Simulation summary

1. Hf2N2O (space group I4/mmm): PBEsol V/N 17.2 Å^3/atom
2. Ga2Al3As5 (space group Imm2), (100) surface, 8.1 Å thick film: LDA (remark: doubtful: the k-points may have missed a band edge, or a crossing of bands) electron affinity χ 4.31 eV
3. lithium osmate (LiOsO3) (space group R-3c), (11-20) surface, 7.6 Å thick film: r²SCAN+rVV10 calculated band gap Eg 0.00 eV
4. Pb4TeS2Se (space group Pmmm): WC (remark: doubtful: it includes the strain energy of another functional's geometry) formation energy per atom -0.45 eV per atom
5. LiSbS2 (space group C2/c): PBE (remark: doubtful: it includes the strain energy of another functional's geometry) formation energy per atom -0.67 eV per atom
6. Janus PtSSe (space group P3m1): PBE (remark: doubtful) D(E) averaged from about 0.2 eV below to about 0.2 eV above EF 0.149 states/eV per atom
7. SnGeSeTe (space group R3m), (11-20) surface, 6.4 Å thick film: HSE06 calculated minimum direct band gap 1.318 eV
8. In2Ga2TeSe3, free-standing 2D crystal: PBEsol (remark: doubtful) electron affinity χ 4.08 eV